1. α-cristobalite SiO2(101) with 4.9 single silanols per nm², loss peak (mostly the antisymmetric deformation of CH3 bonded to O) in the infrared difference spectrum (after less before, reacting groups only, field normal to the surface, 20 cm-1 line width) of the step O-Hf(OMe)3* + H2O → O-Hf(OH)(OMe)2* + MeOH (earlier: Hf(OMe)4 monomer binds at O-H and loses OMe as MeOH), 1.6 nm² cell: r2SCAN+rVV10 (remark: not checked against measurements; the product may have lower forms) per-cell reduction in infrared intensity I_IR, from peak height as a single-line equivalent 2.1 km/mol
2. β-Si3N4(0001) covered with OH (6.0 nm⁻²) and NH (6.0 nm⁻²), loss peak (mostly the bend of NH bonded to two Si) in the infrared difference spectrum (after less before, reacting groups only, field normal to the surface, 20 cm-1 line width) of the step O-H* + SiMe3(NMe2) → O-SiMe3* + HNMe2, 1.5 nm² surface cell: r2SCAN+rVV10 (remark: not checked against measurements; the product may have lower forms) per-cell reduction in infrared intensity I_IR, from peak height as a single-line equivalent 4.8 km/mol